Simulation summary

triclinic C3H10Cl5Hg2N (space group No. 2) | r2SCAN+rVV10 | electric field gradient (EFG) Vzz at nitrogen nuclei: -1.53 ×10²¹ V/m² | EFG asymmetry parameter η at the N site: 0.11 | size of the N NMR quadrupolar coupling CQ: 0.758 MHz | highest pure quadrupole resonance frequency of nitrogen: 0.588 MHz